Calculated properties

Rh<sub>3</sub>LaB<sub>2</sub> in P6/mmm (after r2SCAN structural relaxation) was studied in LAK + Boltzmann transport with a constant relaxation time (remark: the same calculation in r2SCAN missed its lab check on Hall coefficients for a constant mean free path; so anisotropic that a polycrystal's value can lie far from the mean), where its ordinary weak-field Hall coefficient at 295 K (negative if electron-like) (field along a) equals 2.54 ×10⁻¹⁰ m³/C, its ordinary weak-field Hall coefficient at 295 K (negative if electron-like) (field along c) equals 9.52 ×10⁻¹⁰ m³/C and its ordinary weak-field Hall coefficient at 295 K (negative if electron-like) (averaged over directions) equals 4.87 ×10⁻¹⁰ m³/C.
Within transition-state theory on ωB97M-V//r²SCAN+rVV10, the reaction Si(nBu)(OH)3 → C4H11O3Si* + H* (by O-H scission, opening one of the surface's Si-O bonds; Si(nBu)(OH)3 = butyltrihydroxysilane) on methylated amorphous SiO<sub>2</sub> with 2.8 Si-CH<sub>3</sub>/nm² and 1.4 OH/nm² (model of SiOCH) (A = 1.45 nm², P = 10 Pa) (remark: r2SCAN+rVV10 missed its lab check on sticking probabilities; one patch of a glass that a learned potential made; the product can fall back, so it assumes a further step that takes 1 s; the slab may have a lower form) is found to have a log10 of the net rate per site in s⁻¹, ignoring competing reactions (150 °C) of -0.7, a log10 of the net rate per site in s⁻¹, ignoring competing reactions (250 °C) of -1.6, a log10 of the net rate per site in s⁻¹, ignoring competing reactions (350 °C) of -3.7 and a log10 of the net rate per site in s⁻¹, ignoring competing reactions (450 °C) of -5.3.
A C atom (bonded to 3 C and As) of gaseous (tert-butyl)arsine (AsH2(tBu)) (isolated-molecule calculation) was studied in r²SCAN on r²SCAN+rVV10 geometries, where its Bader charge of C (ground state) equals -0.18 e and its Bader charge of C (with the core hole, counting its charge) equals -1.09 e.
The reaction Ru(tmm)(CO)3 → Ru(tmm)(CO)2* + CO* (Ru(tmm)(CO)3 = tricarbonyl(trimethylenemethane)ruthenium) at a full inhibitor layer of iodoethane (bound by EtI → C2H4* + I* + ½ H2; 2.5 per nm²) on clean (0001) facet of Ru (A = 1.57 nm², P = 10 Pa) was studied in transition-state theory on optB88-vdW//r²SCAN+rVV10 (remark: not checked against measurements; from a constrained structure, not a true saddle; the inhibitors move aside, over an unknown barrier; the top may be a constrained point on the way into the layer; with estimated vibrations), where its Arrhenius activation energy of the reaction from the adsorbed state (250 °C) equals 1.11 eV, its log10 of the rate constant of the reaction from the adsorbed state in s⁻¹ (250 °C) equals 2.1, its log10 of the reverse rate constant in s⁻¹ (250 °C) equals 0.3 and its log10 of the reaction probability per collision (250 °C) equals -10.0.
Within r²SCAN+rVV10, anatase TiO2 with 7 Sn for Ti in 8 formula units (one quasi-random cell, stress-free, space group P-42m) (remark: not checked against measurements) is found to have a share of O in the valence band edge of 0.97, a share of Sn in the conduction band edge of 0.51 and a share of O in the conduction band edge of 0.47.
The reaction nPrCOOH → C4H7O2* + H* (by C-H scission; nPrCOOH = butanoic acid) on bare Mo(110) (1.12 nm² cell, gas at 10 Pa) was studied in transition-state theory on rev-vdW-DF2//r²SCAN+rVV10 (remark: this method missed its lab check on sticking probabilities; assumes that the H is carried off; with estimated vibrations), where its log10 of the net rate per site in s⁻¹, ignoring competing reactions (150 °C) equals 4.4, its log10 of the net rate per site in s⁻¹, ignoring competing reactions (250 °C) equals 4.4, its log10 of the net rate per site in s⁻¹, ignoring competing reactions (350 °C) equals 4.4 and its log10 of the net rate per site in s⁻¹, ignoring competing reactions (450 °C) equals 4.3.
Within r²SCAN-D4//ωB97X-D3(BJ), the gas-phase dissociative ionization e⁻ + Ge(SMe)4 → Ge(SMe)3⁺ + SMe + 2 e⁻ (remark: not checked against measurements) is found to have a thermochemical threshold energy at 0 K of 9.19 eV.
Within r²SCAN-D4//ωB97X-D3(BJ), the gas-phase ion-pair formation e⁻ + SiMe3(NHMe) → SiMe2(NHMe)⁺ + CH3⁻ + e⁻ (remark: not checked against measurements) is found to have a thermochemical threshold energy at 0 K of 9.29 eV.
Within HSE06 on r²SCAN geometries, a Zn atom (bonded to 4 O at 1.89 to 1.95 Å) in InGaZnO<sub>4</sub> in the amorphous phase (defect-free, melt-quenched sample 1) (remark: such values missed their lab check; a learned potential made the glass) is found to have a quadrupole coupling C_Q of ⁶⁷Zn of -12.2 MHz.
Within transition-state theory on HSE06-D3(BJ)//r²SCAN+rVV10, tetrakis(dimethylamido)hafnium adsorbed on a full inhibitor layer of chlorotrimethylsilane (bound by SiMe3Cl + H* → SiC3H9* + HCl; 2.5 per nm²) on amorphous HfO2 with 6.7 OH per nm² (1.19 nm² cell) (remark: not checked against measurements; one patch of a glass that a learned potential made; with estimated vibrations) is found to have a Arrhenius activation energy of molecular desorption (250 °C) of 0.92 eV, a log10 of the rate constant of molecular desorption in s⁻¹ (150 °C) of 8.1, a log10 of the rate constant of molecular desorption in s⁻¹ (250 °C) of 10.2 and a log10 of the rate constant of molecular desorption in s⁻¹ (350 °C) of 11.6.
Within RPBE//rev-vdW-DF2, an adlayer of NH3 on Ru/Si-terminated CsCl-type RuSi(110) (0.97 nm² cell) (remark: not checked against measurements) is found to have a mean adsorption energy per adsorbate (negative if bound) (1.0 per nm²) of -0.51 eV, a mean adsorption energy per adsorbate (negative if bound) (2.1 per nm²) of -0.42 eV, a mean adsorption energy per adsorbate (negative if bound) (3.1 per nm²) of -0.34 eV, a mean adsorption energy per adsorbate (negative if bound) (4.1 per nm²) of -0.28 eV, a mean adsorption energy per adsorbate (negative if bound) (5.1 per nm²) of -0.15 eV and a mean adsorption energy per adsorbate (negative if bound) (6.2 per nm²) of -0.05 eV.
Within dielectric-dependent range-separated hybrid r²SCAN, iron atom replacing selenium in a free-standing 2H-WSe<sub>2</sub> monolayer (remark: such values missed their lab check) is found to have a transition level above valence band (+1/0) of 0.96 eV, a transition level below conduction band (+1/0) of 1.62 eV, a transition level relative to the vacuum level (+1/0) of -4.81 eV, a transition level above valence band (0/-1) of 1.96 eV, a transition level below conduction band (0/-1) of 0.62 eV and a transition level relative to the vacuum level (0/-1) of -3.81 eV.
Within r²SCAN+rVV10, F<sub>2</sub> on the bare platinum (111) surface (coverage 0.94 per nm², reacted: split into 2 × F (on Pt), 1 F-F bond opened) is found to have a net Bader charge on the adsorbate's original atoms of -1.09 e and a work function change on adsorption of 0.74 eV.
The In<sub>Si</sub> defect in c-Si (total magnetic moment 1 μB for q = 0 and 0 μB for q = -1) was studied in HSE06 (remark: depends on the cell's size), where its transition level above valence band (0/-1) equals 0.12 eV and its transition level below conduction band (0/-1) equals 1.02 eV. Experiment gives Si (Fd-3m) a defect level above the valence band of 0.16 eV (for In, deep acceptor).
a free-standing (-101) slab of monoclinic (P21/c) ZrO<sub>2</sub> with 8 cation layers (biaxially strained by -1.5%, no adsorbates) was studied in PBEsol on r²SCAN+rVV10 geometries (remark: not checked against measurements), where its surface energy (mean of both faces, relative to the equally strained crystal) equals 1.38 J/m², its energy relative to the bulk monoclinic (P21/c) phase without strain equals 376.8 meV per cation, its energy of the equally strained crystal that it was cut from relative to the bulk monoclinic (P21/c) phase without strain equals 6.5 meV per cation and its magnitude of the difference between its faces' vacuum levels equals 0.00 eV.
Within transition-state theory on r²SCAN+rVV10, the reaction MoCl5 → MoCl4* + Cl* at a full inhibitor layer of bis(dimethylamino)dimethylsilane (bound by SiMe2(NMe2)2 → SiC6H17N2* + ½ H2; 0.7 per nm²) on clean (0001) facet of Co (A = 1.47 nm², P = 10 Pa) (remark: not checked against measurements; other bonds change too; with estimated vibrations) is found to have a log10 of the prefactor of the reaction from the adsorbed state in s⁻¹ (400 °C) of 13.2 and a log10 of the rate constant of the reaction from the adsorbed state in s⁻¹ (400 °C) of 12.7.